Calculated properties

We ran r2SCAN with semicore states on a Zn atom (bonded to 4 O at 1.88 to 2.03 Å) in a-InGaZnO₄ at a low density of 5.53 g/cm³ (defect-free, melt-quenched sample 2) (remark: such values missed their lab check; a learned potential made the glass) and found that its ⁶⁷Zn quadrupole coupling C_Q (eQV_zz/h) is -24.8 MHz.